DFT results

Within SevenNet-l3i5 (machine-learned potential), a neutral Zn vacancy (VZn) in strontium zinc fluoride (SrZn$_{2}$F$_{6}$) (P$\bar{3}$1m, trigonal) (27-atom cell, from the pure elements) is found to have an E$_{f}$ of 8.0 eV. A Hg-on-Al substitution (HgAl) in Ga$_{3}$AlPAs$_{3}$ (Pc, monoclinic) (1 in 4) was studied in TM, where its calculated occupied-unoccupied gap equals 0.000 eV. A Ni-on-Ag substitution (NiAg) in Sr$_{3}$Pd$_{7}$Ag$_{2}$ intermetallic (C2/m, monoclinic) (1 in 6) was studied in PBEsol, where its D(E) averaged from about 0.4 eV below to about 0.4 eV above E$_{F}$ equals 0.537 states/eV per atom, its spin polarization around the Fermi energy equals -4.57 %, its total magnetization of the cell equals 0.358 μB and its highest spin magnetic moment among all atomic sites equals 0.200 μB. Within HSE06, the (001) surface of Sr$_{2}$Sn intermetallic (Pnma, orthorhombic) (20.0 Å film) is found to have a calculated minimum direct band gap of 0.405 eV. An Au-on-Ni substitution (AuNi) (next to 2 Ni and 10 Pt) in Pt$_{13}$Ni$_{3}$ intermetallic (Amm2, orthorhombic) (1 in 6) was studied in BEEF-vdW, where its D(E) averaged from about 0.4 eV below to about 0.4 eV above E$_{F}$ equals 1.417 states/eV per atom, its spin polarization around the Fermi energy equals -24.26 %, its total magnetization of the cell equals 10.76 μB and its highest spin magnetic moment among all atomic sites equals 0.880 μB. Within r²SCAN, Ag$_{3}$PtAlGa intermetallic (Pm, monoclinic) is found to have a mean atomic volume of 16 Å^3/atom. Within r2SCAN+D3(BJ), NbW$_{2}$SSe$_{5}$ (Cm, monoclinic) is found to have a ΔH$_{f}$ of -0.8 eV per atom. Within r²SCAN, a neutral Mo vacancy (VMo) in NbW$_{4}$Mo intermetallic (P3m1, trigonal) (36-atom cell) is found to have an average outward relaxation of the first-neighbor shell around the defect of -0.020 angstrom and a maximum atomic displacement in the host lattice of 0.034 angstrom. Within optB88-vdW, a neutral vanadium vacancy (Vac$_{V}$) (site 3 of 5) in vanadium aluminum germanide (V$_{12}$Al$_{3}$Ge) (Pmmm, orthorhombic) (32-atom cell, from the pure elements) (remark: doubtful: it includes the strain energy of another functional's geometry) is found to have an E$_{f}$ of 2.2 eV. A N-on-O substitution (NO) (2-fold site) in SrAl$_{2}$Ge$_{2}$O$_{8}$ (P$\bar{3}$, trigonal) (1 in 24) was studied in MACE-MPA-0+D3(BJ) (machine-learned potential), where its substitution energy E$_{sub}$ equals 4.9 eV. The (010) surface of Au6Ag5Sn (C2/m) (13.1 Å film) was studied in PBEsol, where its vacuum work function equals 4.6 eV. Within r²SCAN, a neutral Pt vacancy (VPt) in niobium platinum silicide (Nb$_{2}$PtSi$_{2}$) (C2/m, monoclinic) (30-atom cell) (remark: doubtful: the average over energy may be far from the value at the Fermi level itself, and can even change the other way) is found to have a D(E) averaged from about 0.4 eV below to about 0.4 eV above E$_{F}$ of 0.379 states/eV per atom. Within HSE06, an In-on-Sn substitution (InSn) in silver copper tin sulfide (Ag$_{2}$CuSnS$_{4}$) (I$\bar{4}$, tetragonal) (1 in 4) is found to have a substitution energy E$_{sub}$ of 0.5 eV. A (001) slab of Ag$_{4}$Cu$_{5}$ intermetallic (about 12 Å thick ({531} on the underlying cubic axes), with Pt for the outermost Ag) was studied in HSE06, where its vacuum work function equals 4.8 eV. Within r²SCAN, Sr3Sn4Sb (I4/mcm) is found to have a D(E) averaged from about 0.4 eV below to about 0.4 eV above E$_{F}$ of 0.464 states/eV per atom. A neutral O vacancy (VO) (site 3 of 6) in lanthanum yttrium scandium oxide (La$_{2}$YScO$_{6}$) (Pm, monoclinic) (30-atom cell, from the pure elements) was studied in r²SCAN, where its E$_{f}$ equals 6.5 eV. Within rev-vdW-DF2, the (100) surface of Y$_{2}$Au$_{2}$Bi intermetallic (P4/mbm, tetragonal) (11.8 Å film) (remark: doubtful: it includes the strain energy of another functional's geometry) is found to have a surface formation energy of 1.2 J/m2. Ba$_{3}$Ca$_{3}$AsP$_{5}$ (R3, rhombohedral) was studied in HSE06, where its G$_{VRH}$ equals 27.87 GPa, its Hill Young's modulus E$_{H}$ equals 69.46 GPa, its formation energy referenced to the P$\bar{6}$m2 phases of BaCaAs$_{2}$ and BaCaP$_{2}$ equals 3.770 meV atom⁻¹, its ν$_{VRH}$ equals 0.246, its v$_{L}$ (polycrystal) equals 4.801 km s⁻¹ and its polycrystalline transverse sound velocity equals 2.787 km s⁻¹. barium zirconium lead oxide (Ba$_{3}$Zr$_{2}$PbO$_{9}$) (P$\bar{3}$m1, trigonal) was studied in PBEsol, where its CBM effective mass equals 0.64 m₀. Within MACE-MPA-0 (machine-learned potential), barium nickel silicide (BaNiSi) (P4/nmm, tetragonal) (remark: without LO-TO splitting) is found to have a highest-frequency Γ mode without LO–TO splitting of 292 cm^-1. The (001) surface of UPt intermetallic (Cmcm, orthorhombic) (7.9 Å film) was studied in PBEsol+SOC, where its net spin moment equals 0.6 Bohr magnetons per atom. The (100) surface of lutetium bismuth oxide (LuBiO$_{3}$) (Pnma, orthorhombic) (9.1 Å film) was studied in SevenNet-0+D3(BJ) (machine-learned potential), where its surface formation energy equals 1.2 J/m2. Within PBEsol, W substituting for Mo (site 1 of 2) in alpha-NiMoO4 (C2/m) (25% W) is found to have a total magnetization of the cell of 8 μB and a highest spin magnetic moment among all atomic sites of 1.532 μB. Within PBEsol, the (110) surface of Fe$_{2}$IrAl$_{3}$ intermetallic (P4/mmm, tetragonal) (6.2 Å film) is found to have a vacuum work function of 4.9 eV. CuInSeS (Cc, monoclinic) was studied in r2SCAN+D3(BJ), where its mean atomic volume equals 22 Å^3/atom. Pd7CuP2 (I4/mmm) was studied in PBEsol, where its C44 equals 55.01 GPa, its ν$_{VRH}$ equals 0.357, its v$_{L}$ (polycrystal) equals 5.169 km s⁻¹, its polycrystalline transverse sound velocity equals 2.437 km s⁻¹ and its Debye temperature derived from elastic moduli equals 335.2 K. Within PBEsol, vanadium tantalum niobium carbide (V$_{2}$TaNb$_{2}$C$_{5}$) (C2/m, monoclinic) is found to have a D(E) averaged from about 0.2 eV below to about 0.2 eV above E$_{F}$ of 0.379 states/eV per atom, a G$_{VRH}$ of 211.1 GPa, a Hill Young's modulus E$_{H}$ of 514.5 GPa, a ν$_{VRH}$ of 0.218, a v$_{L}$ (polycrystal) of 8.251 km s⁻¹ and a polycrystalline transverse sound velocity of 4.952 km s⁻¹. Within PBEsol, the (110) surface of TiNb intermetallic (P4/nmm, tetragonal) (6.9 Å film) is found to have a surface formation energy of 2.1 J/m2. Within PET-OMAD-S (machine-learned potential), a Pd-on-Pt substitution (PdPt) in Ti$_{2}$Pt$_{3}$Cu$_{3}$ intermetallic (R32, rhombohedral) (1 in 12) is found to have a substitution energy E$_{sub}$ of 0.4 eV. The (001) surface of CoCu$_{2}$ intermetallic (P2/m, monoclinic) (6.2 Å film) was studied in r²SCAN, where its net spin moment equals 0.6 Bohr magnetons per atom. Within optB88-vdW, a Sb-on-Se substitution (SbSe) (site 4 of 4) in titanium tin platinum selenide (TiSnPt$_{2}$Se$_{8}$) (P$\bar{1}$, triclinic) (1 in 16) is found to have a D(E) averaged from about 0.4 eV below to about 0.4 eV above E$_{F}$ of 0.320 states/eV per atom. Within TASK, an AcHO$_{2}$(100) slab (P2$_{1}$/m, monoclinic) (13.0 Å film) is found to have a VBM depth below vacuum of 4.3 eV.